hexagonal Zn₃Au₂CuHf₃ (P6̄2m)
functional: DFT-r2SCAN
rigidity modulus: 71.4 GPa
elastic modulus (E): 184 GPa
Poisson's ratio: 0.29
density: 12.8 g/cm^3
bulk modulus: 146 GPa
AU: 0.57

tetragonal Ni₁₄NbTa (P4/mmm)
functional: DFT-r2SCAN
tantalum site moment: -0.06 Bohr magnetons
niobium site moment: -0.09 Bohr magnetons

orthorhombic SnGaAg₁₄ (Amm2)
functional: DFT-r2SCAN
resistivity × MFP, worst axis: 14.1 ×10⁻¹⁶ Ω m²

hexagonal V₃RuS₆ (P6₃22)
functional: DFT-r2SCAN
average volume per atom: 16 Å3/atom

rhombohedral NiCo₂Y (R3̄m)
functional: DFT-r2SCAN
net magnetic moment μ: 0.0 Bohr magnetons per atom

Pu2SiO5 (C2/c)
functional: r²SCAN+U
formation energy: -3.5 eV per atom

Zn2VIO7 (Pc)
functional: DFT-r2SCAN
stiffness matrix element C44: 33.0 GPa
stiffness matrix element C55: 32.9 GPa
stiffness matrix element C66: 36.2 GPa
stiffness matrix element C15: 17.4 GPa
stiffness matrix element C25: 0.9 GPa
stiffness matrix element C35: 3.3 GPa

trigonal Cd₅TeS₄ (P3m1)
functional: r²SCAN+rVV10
average volume per atom: 27 Å3/atom

ZrTiFe2 (Fm-3m)
functional: DFT-r2SCAN
mean atoms-in-molecules (AIM) charge on Zr: 1.23 e
mean atoms-in-molecules (AIM) charge on Ti: 1.15 e
mean atoms-in-molecules (AIM) charge on Fe: -1.19 e

tetragonal AlGaAu₂Sr (P4/nmm)
functional: DFT-r2SCAN
shortest Au–Al distance: 2.56 angstrom
shortest Au–Ga distance: 2.66 angstrom
shortest Sr–Au distance: 3.40 angstrom

cubic GaInLa₂ (Fm3̄m)
functional: DFT-r2SCAN
absorption cross section per unit volume of a small sphere in water from 400 to 700 nm: 17 μm²/μm³
absorption cross section per unit volume of a small sphere in water from 700 to 1350 nm: 3.6 μm²/μm³

orthorhombic Fe₄O₃F₅ (Imm2)
functional: DFT-HSE06
computed minimum direct band gap: 1.56 eV